First-principles data

## threefold N in HfO2, 5 nm on 1.5 nm of SiO2
GGA-PBEsol results
equivalent SiO₂ thickness: 2.63 nm